gas-phase reaction SnMe(NMe2)3 → SnHMe(NMe2)2 + MeN=CH2 by CCSD(T)//PBE0-D3(BJ) (remark: not checked against measurements) -> activation enthalpy at 298 K (one step) 238.1 kJ/mol
SiH adsorbed on the Ni/Si-terminated NiSi(111) surface by rev-vdW-DF2 -> net Bader charge on the adsorbate 0.06 e, work function change on adsorption (one adsorbate per 1.16 nm²) -0.04 eV, highest harmonic wavenumber of the adsorbate 2076 cm-1
single Cu adatom on bare bixbyite In2O3(111), unreacted with the surface by rev-vdW-DF2 (remark: the same calculation in r2SCAN+rVV10 missed its lab check) -> binding energy against the free atom (positive if bound) 2.69 eV
gaseous AuMe3, name: trimethylgold by ωB97M-V//ωB97X-D3(BJ) -> C 2p share of the extra electron's orbital in the relaxed anion 50 %, Au 5d share of the extra electron's orbital in the relaxed anion 19 %, Au 6s share of the extra electron's orbital in the relaxed anion 16 %, C 2s share of the extra electron's orbital in the relaxed anion 7 %, share of the extra electron's orbital in the relaxed anion that lies outside the free atoms' occupied shells 7 %, root-mean-square radius of the extra electron's orbital in the relaxed anion 2.1 Å
GaAs (gallium arsenide), substitutional C on the As site neighboring a H interstitial defect, charge 0, atom: Ga with 1 C at 2.04 Å and 3 As at 2.47 to 2.52 Å, 2.0 Å from the defect by r²SCAN -> Bader charge of Ga (ground state) 0.83 e, change in the Bader charge of Ga (from the perfect crystal) 0.16 e
BHCl2* dissociation to BCl2* + H* at the (111) surface of rhodium by harmonic transition-state theory on RPBE//rev-vdW-DF2 -> log10 of the forward rate constant in s⁻¹ (200 °C) 13.0, log10 of the forward rate constant in s⁻¹ (300 °C) 13.1, log10 of the forward rate constant in s⁻¹ (400 °C) 13.1, log10 of the backward rate constant in s⁻¹ (300 °C, per site at unit coverages) 10.3, log10 of the reaction probability per collision from the gas (300 °C) 0.0
non-crystalline Nb2O5, one H2 molecule, diffusion bottleneck of a single cell, in an Nb5O5 ring, centered 1.75 Å from the closest atom of the guest-free glass, closest contact d(H–O) = 2.12 Å by rev-vdW-DF2 on r²SCAN+rVV10 geometries (remark: not checked against measurements; a learned potential made the glass) -> barrier to permeation (highest point of the easiest path through the glass, relative to the free gas) 1.08 eV, barrier to diffusion (highest point of the easiest path through the glass, relative to the lowest site) 1.19 eV
gaseous SiMeEt, name: ethyl(methyl)silicon by ωB97M-V without VV10//ωB97X-D3(BJ) (remark: not checked against measurements) -> mean static electronic polarizability 11.1 Å³
gaseous SI, name: sulfur monoiodide by ωB97M-V without VV10//ωB97X-D3(BJ) -> dipole moment 0.99 D
4H-silicon carbide, substitutional P on the C site neighboring a vacancy on the C sublattice, 4H polytype, charge 0, spin 1/2, on the hexagonal site of C and the quasi-cubic site of C, about Cs symmetry, nucleus: Si with 4 C at 1.88 to 1.89 Å, 3.11 Å from the atom with the most spin, mean of 2 alike by HSE06 (remark: this charge is never the stable one; the isotropic part lacks core polarization) -> principal ²⁹Si hyperfine value (smallest in size) -8.92 MHz, principal ²⁹Si hyperfine value (middle in size) -8.99 MHz, principal ²⁹Si hyperfine value (largest in size) -11.2 MHz
amorphous HfO2 with a surface OH density of 6.7 nm⁻², F atom (bonded to Mo; one of 5 alike) of intact adsorbed MoF6, surface coverage 0.84 nm⁻² by r²SCAN+rVV10 (remark: one small patch, and a learned potential made the glass; partly dissociated, with a bond stretched by over 18%; a bond of the surface opens) -> bond length F-Mo 1.89 Å, height above the adsorbate-free surface's top heavy atom 1.6 Å
the gas-phase dissociative electron attachment e⁻ + Ga(O)H → GaO + H⁻ by ωB97M-V//ωB97X-D3(BJ) (remark: not checked against measurements) -> thermochemical threshold energy at 0 K 2.17 eV